Calculated properties

We ran harmonic transition-state theory on optB88-vdW//rev-vdW-DF2 on the reaction Ru(PhEt)(chd)* + O* → Ru(PhEt)* + cyclo[CH(O)CH2CH2CHCHCH]* on Ru(10-15) (PhEt: ethylbenzene, chd: 1,3-cyclohexadiene) (remark: the same calculation in rev-vdW-DF2 missed its lab check on barriers; an adsorbate's ring lies on the surface, and has nearly left its metal; the saddle is only one stage's, and another may be higher; the barrier may be too low, as DFT didn't follow the whole path; the barrier may be far too high, as the path may not begin at the reactant's lowest pose; the path may not begin at the reactant's pose; DFT didn't follow the whole path; the saddle is mainly another motion than the bond's breaking) and found that its log10 of the reverse rate constant in s⁻¹ at 300 °C, per site at unit coverages is -7.1.
When the reaction Si3H8* → SiH3SiH2* + SiH3* on Si-terminated IrSi(011) (axes b < a < c) precovered with 2.5 CH2CHCH2 per nm² (in-plane cell area 1.57 nm²) is calculated with harmonic transition-state theory on rev-vdW-DF2 (remark: this method missed its lab check on clean surfaces' barriers; the layer rearranges into a higher form than its reference, and a lower one may exist; the path may rise further; only an estimate, as no saddle converged; further bonds break past the saddle), the log10 of the reverse rate constant in s⁻¹ at 300 °C, per site at unit coverages is -18.4 and the common logarithm of the reaction probability per surface collision from the gas phase at 300 °C, layer blocking not included is -8.1.